Computed values

HSE06+D3 predicts that Lu2MgSe4 [R-3m] has a formation energy of -1.85 eV per atom.

r2SCAN gives Cs2HgTe2 [I4/mmm] a volume of 57.5 Å³ per atom.

HSE06 predicts that BaSmCuS3 [Cmcm] (remark: 4f moments left out) has a net magnetic moment of 0.00 μB per atom.

r2SCAN gives CaSc2B6 [P6/mmm] a density of 3.35 g/cm³, an energy above competing phases of 53 meV/atom, a cohesive energy of 5.93 eV/atom and a states at Fermi level of 0.20 per eV per atom.